rev-vdW-DF2 gives NH3 adsorbed on Ir(111) precovered with 2.9 PF3 per nm² (1.03 nm² cell) a net Bader charge of the adsorbate of 0.24 e, a change in surface work function after adsorption of -0.60 eV and a top harmonic vibrational frequency of the adsorbed species of 3428 cm^-1.
rev-vdW-DF2 gives N* on Ru(0001) in the presence of 1.9 adsorbed MeCp per nm² (supercell area of 1.59 nm²) a net Bader charge of the adsorbate of -0.90 e, a change in surface work function after adsorption of 0.03 eV and a top harmonic vibrational frequency of the adsorbed species of 539 cm^-1.
rev-vdW-DF2 predicts that BH2 adsorbed on Mo(321) precovered with 1.8 acac per nm² (1.67 nm² cell, acac: acetylacetonate) (remark: the layer has a lower arrangement that the search missed) has a net Bader charge of the adsorbate of -0.80 e, a change in surface work function after adsorption of 0.00 eV and a top harmonic vibrational frequency of the adsorbed species of 1849 cm^-1.